Zn2HfSc (P4/mmm), (110) facet, 9.2-Å-thick slab | r2SCAN meta-GGA | average nearest-neighbour interatomic distance 2.798 Å | z_max − z_min of the slab's atomic positions 7.361 Å | minimum nearest-neighbour distance 2.757 Å
half-Heusler TaCoSn (F-43m), Pb substituting for Sn, 1 in 8 | r2SCAN meta-GGA | substitution energy 1.10 eV
Ni3Ti3GeSi2, (10-10)-oriented slab, about 10 Å thick, orientation given in the ordered crystal's axes, with tin in place of the outermost silicon | r2SCAN meta-GGA | density of electronic states g(E) within roughly 0.2 eV on either side of the Fermi level 0.854 states/eV per atom
SnNa2F6 (P-31m), neutral Sn antisite on the Na site, 27 atoms per supercell, pure elements as reference | DFT-LDA (remark: doubtful: it includes the strain energy of another functional's geometry) | formation enthalpy 4.34 eV
Zn3Au3Ca (P63/m), (0001) facet, 10.5-Å-thick slab | DFT (PBEsol) | surface energy σ 0.95 J/m²
CdPbSeTe (P1), neutral Te interstitial, cell size N_atoms = 36 | rVV10 | maximum displacement of a host atom from its unrelaxed position 2.205 Å
Cu4P4As7N (P1) | PET-MAD-S 1.6 (machine-learned potential) | shear sound speed (polycrystalline) 2.599 km s⁻¹ | Debye temperature Θ_D from the average sound velocity 327.6 K
BiAs3S6 (P21/m), nanosheet, 2-layer | r²SCAN+rVV10+SOC | ionization potential 5.34 eV